MgGeN$_2$ (magnesium germanium nitride) [No. 166] by GGA-PBEsol -> hole mass (harmonic mean over directions) 0.692 m_e, shear modulus (Hill average) 152.3 GPa, Young's modulus (Hill average) 363.6 GPa, elastic constant C11 454.0 GPa, elastic constant C12 114.1 GPa
HgSSeZn [No. 160] by GGA-PBE -> elastic constant C44 17.99 GPa, Poisson's ratio (Hill average) 0.334, longitudinal speed of sound in a polycrystal 3.519 km/s, transverse speed of sound in a polycrystal 1.756 km/s, elastic Debye temperature 200.2 K